Computed values

Within PW91, B1 InN (remark: doubtful) is found to have a Hill-averaged shear modulus G_H of 94.00 GPa, a Young's modulus E in the Hill approximation of 236.4 GPa, a C11 of 252.6 GPa, a C12 of 117.4 GPa, a C44 of 117.2 GPa and a Poisson's ratio (Hill) of 0.258.
Within PBE+D3(BJ), a 2D slab of 3R-NbS2 (5 monolayers) is found to have a work function Φ of 6.10 eV.
Within GGA-PBE, a neutral interstitial Cu atom (Cu_i) in barium scandium tantalum oxide Ba2ScTaO6 (Amm2, #38) (vs. pure elements, 30 atoms/cell) is found to have a formation energy of 4.66 eV.
Within GGA-PBEsol, Co substituting for Ir (site 1 of 2) in HfTiIr2Si4 (Pm) (1 in 8) is found to have a substitutional energy of 0.62 eV.
Within GGA-PBEsol, In at the Ru position (InRu) in 4H-RuBaO3 (P6_3/mmc, #194) (1 out of 8) is found to have a length of lattice vector a of 5.707 Å, a cell parameter along the c axis of 9.564 Å, an average bond length at the dopant site (6 nearest neighbors) of 2.137 Å and a volumetric strain based on volume per atom of 2.486 %.
Sb at the Se position (SbSe) (site 1 of 3) in Hf2SSe3 (Pm, #6) (1 out of 12) was studied in r²SCAN+D3(BJ), where its length of lattice vector a equals 6.124 Å, its lattice constant b equals 3.715 Å, its cell parameter along the c axis equals 6.437 Å, its average bond length at the dopant site (3 nearest neighbors) equals 2.883 Å and its volumetric strain based on volume per atom equals -0.031 %.
Within GGA-PBEsol, the strontium zirconium tin oxide Sr2ZrSnO6 (C2/m, #12) (remark: doubtful) is found to have a directionally averaged hole effective mass (harmonic mean) of 2.116 m0.
A 2D slab of ZnCdP2S6 (C2, #5) (2 monolayers) was studied in HSE06, where its calculated band-gap energy equals 3.25 eV.
A (11-20)-oriented surface of gallium aluminum nitride GaAl3N4 (R-3m, #166) (4.4 Å thick layer) was studied in GGA-PBE, where its average nearest-neighbor distance ⟨d_NN⟩ equals 2.002 Å, its slab thickness between the outermost nuclei equals 3.031 Å and its minimum nearest-neighbour distance equals 1.967 Å.
Within PBE0, the scandium yttrium indium oxide Sc2YInO6 (R3, #146) (remark: doubtful: it includes the strain energy of another functional's geometry) is found to have a ΔE_mix vs. R32 ScInO3 and R32 ScYO3 of -2.928 meV atom⁻¹.
Within LDA, In at the Sn position (InSn) (site 2 of 2) in Ag-Au-Sn compound Ag3Au3Sn2 (P-6m2, #187) (1 out of 6) (remark: doubtful) is found to have a density of electronic states g(E) within roughly 0.4 eV on either side of the Fermi level of 0.272 states/eV per atom.
B at the Si position (BSi) (site 7 of 8) in SiGe (P2_1, #4) (1 out of 16) was studied in r²SCAN, where its calculated width of the largest electronic gap close to E_F equals 0.598 eV and its calculated gap between the highest occupied and lowest unoccupied levels equals 0.000 eV. In the lab, Si0.5Ge0.5 (alloy, amorphous) shows an optical gap of 1.43 eV (film, hydrogenated a-Si,Ge:H, about 50 at.% Ge, magnetron sputtered, Tauc plot).
Within HSEsol, the (100) surface of GeSiO4 (P-421m) (4.3 Å film) is found to have an IP of 10.01 eV.
Neutral antisite Ge on the Sn sublattice (GeSn) in SnGeSe4 (P-3m1, #164) (36 atoms per supercell) was studied in PBE+D3(BJ), where its density of electronic states g(E) within roughly 0.4 eV on either side of the Fermi level equals 0.288 states/eV per atom.
Within HSE06@PBE, the cadmium magnesium zinc oxide CdMg3Zn2O6 (P1, #1) is found to have a calculated band-gap energy of 3.26 eV.
A (010)-oriented surface of rubidium palladium selenide Rb2Pd3Se4 (Fddd, #70) (11.1 Å thick layer) was studied in revPBE, where its work function Φ equals 4.00 eV.
the zirconium niobium nitride Zr3NbN4 (Pm-3m, #221) was studied in GGA-PBE, where its formation energy from the elements equals -1.56 eV/atom.
Within GGA-PBE, a neutral Si vacancy defect (VSi) (site 3 of 7) in W2Ta2GeSi7 (Imm2, #44) (24 atoms per supercell) is found to have a density of electronic states g(E) within roughly 0.4 eV on either side of the Fermi level of 0.375 states/eV per atom.
A sheet of BiSb3Te6 (Pm) (1 layer) was studied in LDA (remark: doubtful: it includes the strain energy of another functional's geometry), where its formation energy from the elements equals -0.08 eV/atom.
Within GGA-PBEsol, a (100)-oriented surface of titanium niobium oxide TiNbO4 (Cmmm, #65) (9.9 Å thick layer) (remark: doubtful: it includes the strain energy of another functional's geometry) is found to have a γ_surf of 1.02 J/m².
I at the Se position (ISe) (site 1 of 2) in Cd3SeTe2 (P3m1, #156) (1 out of 6) was studied in GGA-PBEsol, where its calculated gap between the highest occupied and lowest unoccupied levels equals 0.000 eV.
A (110) film of CoCuAl2 (about 10 Å thick) was studied in GGA-PBE, where its magnetization M equals 0.08 μB/atom.
A neutral Ti vacancy (site 1 of 3) in ZrTi3Si3Ge (Pm) (32-atom cell) was studied in GGA-PBE, where its density of electronic states g(E) within roughly 0.4 eV on either side of the Fermi level equals 0.469 states/eV per atom.
A neutral In vacancy defect (VIn) in scandium indium nitride Sc3InN4 (I4/mmm, #139) (32 atoms per supercell) was studied in LDA, where its calculated width of the largest electronic gap close to E_F equals 0.517 eV and its calculated gap between the highest occupied and lowest unoccupied levels equals 0.000 eV.
Within GGA-PBE, a (100)-oriented surface of sodium palladium arsenide Na2PdAs2 (Cmcm, #63) (6.0 Å thick layer) is found to have a γ_surf of 0.17 J/m².
A neutral Al vacancy defect (VAl) (next to 12 Al) in Ga-Al compound GaAl6 (C2/m, #12) (35 atoms per supercell) was studied in GGA-PBE, where its density of electronic states g(E) within roughly 0.4 eV on either side of the Fermi level equals 0.403 states/eV per atom.
N at the C position (NC) (site 3 of 3) in tungsten titanium carbide WTi4C5 (R-3m, #166) (doped with 6.67% nitrogen) was studied in LDA, where its density of electronic states g(E) within roughly 0.4 eV on either side of the Fermi level equals 0.202 states/eV per atom.
ζ′-SnAu5 was studied in LAK, where its density of electronic states g(E) within roughly 0.4 eV on either side of the Fermi level equals 0.272 states/eV per atom.
A (010)-oriented surface of cadmium manganese zinc telluride CdMnZnTe3 (Imm2, #44) (4.4 Å thick layer) was studied in GGA-PBEsol, where its CBM depth below vacuum equals 4.07 eV.
In3AlGa2P5As (P1) was studied in SCAN (remark: doubtful: it includes the strain energy of another functional's geometry), where its ΔE_mix vs. Cm In3Ga3P5As and Cm In3Al3P5As equals 0.936 meV atom⁻¹.
A 2D slab of indium gallium selenide InGaSe2 (R3m, #160) (1-layer) was studied in HSE06@PBE (remark: doubtful), where its IP equals 6.49 eV.
A (001)-oriented surface of Ru-Rh compound Ru3Rh (Cmcm, #63) (8.6 Å thick layer) was studied in LDA (remark: doubtful: it includes the strain energy of another functional's geometry), where its γ_surf equals 3.04 J/m².